Computed values

Within r2SCAN meta-GGA, CaSi₂S₅ [No. 12] is found to have a modulus of rigidity (G) of 8 GPa and a modulus of elasticity of 20 GPa.
Within r2SCAN meta-GGA, Zn2VN3 [Cmc21] is found to have a crystallographic density Dx of 5.40 g/cm³, a decomposition energy ΔEd (compound minus competing phases) of -125 meV/atom and a cohesive energy per atom of 4.26 eV per atom.
Within HSE06 hybrid DFT, Zn₈(SeO₅)(SeO₄)₇ [No. 1] is found to have an E_f of -0.9 eV per atom.
Nb2MnFeSi2 [Pmc21] was studied in r2SCAN meta-GGA, where its incompressibility equals 179 GPa.
Within r2SCAN meta-GGA, the (0001) surface of hafnium dinitride (HfN₂) [No. 166] is found to have a work function φ of 6.7 eV.
Within r2SCAN meta-GGA, Nb₂Se₃S₃ [No. 2] is found to have an E_f of -0.8 eV per atom.
Bi6Mg16O25 [C2/m] was studied in r2SCAN+U, where its crystallographic density Dx equals 6.06 g/cm³.
The (111) surface of iron aluminum germanide (Fe₂Al₂Ge) [No. 12] was studied in r2SCAN meta-GGA, where its surface energy per unit area equals 1.5 J m⁻².
La₂SbTe [No. 166] was studied in DFT-LDA, where its incompressibility equals 64 GPa.
KF [Fm-3m] was studied in r2SCAN meta-GGA, where its crystallographic density Dx equals 2.57 g/cm³, its decomposition energy ΔEd (compound minus competing phases) equals -549 meV/atom and its cohesive energy per atom equals 3.79 eV per atom. Experiment gives it a density of 2.48 g/cm³ (NaCl type, 293 K) and a cohesive energy of 175.8 kcal/mol (experimental atomization energy per formula unit).
Hf3Au2N2 [Pmmn] was studied in r2SCAN meta-GGA, where its crystallographic density Dx equals 15.40 g/cm³, its decomposition energy ΔEd (compound minus competing phases) equals 98 meV/atom, its cohesive energy per atom equals 6.33 eV per atom and its N(EF) equals 0.33 per eV per atom.
Within r2SCAN meta-GGA, the Co-Ni-Pt compound Co₃Ni₂Pt [No. 5] is found to have a modulus of rigidity (G) of 92 GPa and a modulus of elasticity of 243 GPa.